Computed values

At the HSE level, a (110) slab of GaZn₂Ag (P4/mmm) (film thickness 4.8 Å) (remark: doubtful) shows a work function Φ of 4.38 eV. According to SG4, a (11-20) film of Y₃C (approx. thickness 7 Å, Lu instead of the outermost Y) has a work function Φ of 2.87 eV. At the GGA-PBEsol level, the (100) surface of CrP2 (C2/m) (3.5 Å film) shows a work function Φ of 4.73 eV. According to rev-vdW-DF2, a (110) film of RuY₂Ca (~10 Å thick, indexed on the ordered crystal's axes, outermost Ca replaced by Mg) has a work function Φ of 3.45 eV. At the GGA-PBEsol level, a (10-11) slab of Zn₂Cu₂PdTi₂ (R-3m) (film thickness 7.2 Å) shows a work function Φ of 3.89 eV. According to rev-vdW-DF2, a (010) slab of ZnZr₂Si (Amm2) (film thickness 3.8 Å) has a work function Φ of 3.95 eV. According to GGA-PBEsol, a (110) slab of RuHfSc₄ (P4/mmm) (film thickness 9.0 Å) has a work function Φ of 3.50 eV. According to r²SCAN, a (100) slab of Hf₃P (I-4) (film thickness 10.6 Å) has a work function Φ of 3.45 eV. According to r²SCAN+rVV10, a (100) slab of NiLaGeN (P4/nmm) (film thickness 7.6 Å) has a work function Φ of 2.92 eV. At the r²SCAN level, the (100) surface of NiZrP2 (P4/nmm) (5.4 Å film) shows a work function Φ of 4.34 eV. At the GAM level, a (11-20) film of NiPd (approx. thickness 8 Å, Ru instead of the outermost Pd) (remark: doubtful) shows a work function Φ of 4.24 eV. At the HSE12s level, a (001) film of Y3Cu2Zn4 (about 8 Å thick (on the ordered crystal's own axes), with Sc for the outermost Y) shows a work function Φ of 3.57 eV. According to GGA-PBEsol, a (10-10) slab of Ni₂W (P6/mmm) (film thickness 14.0 Å) has a work function Φ of 4.93 eV. According to r²SCAN+rVV10, a (001) slab of CoNbSi (P4/nmm) (film thickness 6.2 Å) has a work function Φ of 3.48 eV. At the r²SCAN level, a (001) slab of GaPtBa (P2₁3) (film thickness 13.6 Å) shows a work function Φ of 2.87 eV. At the HSE level, a (110) slab of InLa₃Ge (Fmmm) (film thickness 8.7 Å) shows a work function Φ of 3.03 eV. According to HSE, a (10-10) slab of Ni₃Pt (R-3m) (film thickness 4.5 Å) has a work function Φ of 4.56 eV. At the HSE level, a (110) slab of AlMg₂Ca₃ (P4/mmm) (film thickness 8.1 Å) shows a work function Φ of 3.22 eV. According to TM, a sheet of VZrTe₄ (P2/m) (2L) has a work function Φ of 5.03 eV. At the r²SCAN level, a (110) slab of Al₅Ni₃PtRu (P4mm) (film thickness 8.4 Å) shows a work function Φ of 4.84 eV. According to MS-B86bl, a (101) slab of PdCo₂Ti₂ (P4/mbm) (film thickness 9.3 Å) has a work function Φ of 3.72 eV. At the vdW-DF level, a (10-10) slab of IrRu₂Sc₃ (P-3m1) (film thickness 7.8 Å) shows a work function Φ of 3.24 eV. At the GGA-PBEsol level, the (010) surface of La3GeS2 (Immm) (8.9 Å film) shows a work function Φ of 2.93 eV. At the r²SCAN level, a (11-20) slab of Cu₂NiBa (R-3m) (film thickness 6.2 Å) shows a work function Φ of 3.06 eV. At the r²SCAN level, a (010) slab of SnAuCa₄N₂ (Amm2) (film thickness 5.2 Å) shows a work function Φ of 2.98 eV. According to HSE, a (100) slab of Cr₈N (P4₂/mnm) (film thickness 8.2 Å) has a work function Φ of 4.68 eV. According to BEEF-vdW, a (10-11) film of Mo₃Ti₄ (~11 Å thick ({433} of the parent cubic lattice), outermost Ti replaced by Ta) has a work function Φ of 3.79 eV. At the GGA-PBEsol level, a (001) slab of TiV₂O₅ (Cmcm) (film thickness 9.7 Å) shows a work function Φ of 3.90 eV. According to r²SCAN+SOC, the (10-10) surface of Nb2W3Mo4 (P-3m1) (7.7 Å film) has a work function Φ of 4.05 eV. According to GGA-PBEsol, the (0001) surface of Mg3YSc3 (P63/m) (7.8 Å film) has a work function Φ of 3.68 eV. At the GGA-PBEsol level, S_I in a sheet of ordered AuBr₀.₅I₀.₅ (substitution level 1/9) (remark: doubtful) shows a work function Φ of 4.80 eV. At the GGA-PBEsol level, a (100) film of Ga₂AuPdCa (~8 Å thick, indexed on the ordered crystal's axes, outermost Au replaced by Cu) shows a work function Φ of 3.73 eV.